Calculated properties

compound  case  method  remark  ΔE_rxn (species adsorbed separately) [eV]
CH3OH* decomposition to CH2OH* and H* on the (111) face of iridium carrying 1.9 acetylacetonate groups per square nanometer  1.61 nm² cell, acac: acetylacetonate  r2SCAN+rVV10//rev-vdW-DF2  not checked against measurements  -0.16